Calculated properties

FeP3O9 in Cc / r2SCAN+U / magnetic moment: 0.00 Bohr magnetons per atom
Sr3AgNb3O11 in Cmc21, orthorhombic / r²SCAN / magnetic moment: 0.00 Bohr magnetons per atom
ScCrTaO7 in Ima2, orthorhombic / r2SCAN+rVV10 / magnetic moment: 0.00 Bohr magnetons per atom
Sr3Tm2Si5 in P21/m, monoclinic / r²SCAN (remark: 4f moments left out; the magnetic order is undecided) / magnetic moment: 0.05 Bohr magnetons per atom
YNi2Au3 in C2221, orthorhombic / r²SCAN / magnetic moment: 0.00 Bohr magnetons per atom
Na2Ni3Mn2Sn2O10 in P-1, triclinic / PBE0 / magnetic moment: 0.00 Bohr magnetons per atom
NiCuAg3 in P-3, trigonal / r²SCAN (remark: the magnetic order is undecided) / magnetic moment: 0.13 Bohr magnetons per atom
Ir2SiO7 in C2/c, monoclinic / r2SCAN+rVV10 / magnetic moment: 0.00 Bohr magnetons per atom